Simulation summary

NaOH·3H2O [Cm] | r2SCAN | ΔE_f -1.14 eV/atom
alpha-SnO [No. 129] | r2SCAN+U | ΔE_f -1.44 eV/atom; vs measured: formation enthalpy -285.8 kJ/mol (romarchite)
Cs₃MoF₆ [No. 14] | PBE | ΔE_f -2.61 eV/atom
K₂HgPb [No. 63] | r2SCAN | ΔE_f -0.31 eV/atom
GaCr₂AsO₈ [No. 44] | r2SCAN | ΔE_f -1.88 eV/atom
Ca₅IrGe₂ [No. 69] | r2SCAN | ΔE_f -0.59 eV/atom
RbCr₂OSe₂ [No. 123] | r2SCAN+rVV10 | ΔE_f -1.40 eV/atom
ZrCo₂Si₄ [No. 63] | PBE | ΔE_f -0.60 eV/atom